DFT (LDA) predicts that tetragonal ordered AuBr0.5I0.5 (P-421m, no. 113) (+1% uniaxial strain along [110]) has a calculated Eg (direct) of 1.387 eV.